Calculated properties

monoclinic HfO2 (P21/c), Ba(Hf)-Zr(Hf) pair, charge -2
functional: r²SCAN
remark: such values missed their lab check, which had only other elements
Hf 4f binding energy shift relative to defect-free bulk in the initial-state approximation (single atom 2.8 Å from the defect centre): -0.50 eV

ordered Hf0.5Zr0.5O2 (Pc), C(O)-Ta(Hf) pair, polar orthorhombic phase, Hf and Zr in alternate (001) planes, charge -1, on the O site with 2 Hf at 2.12 to 2.24 Å and 2 Zr at 2.15 to 2.26 Å
functional: r²SCAN
remark: such values missed their lab check, which had only other elements; the frozen core may make Hf's shifts 10 to 20% too large
Hf 4f binding energy shift relative to defect-free bulk in the initial-state approximation (single atom 2.7 Å from the defect centre): -0.46 eV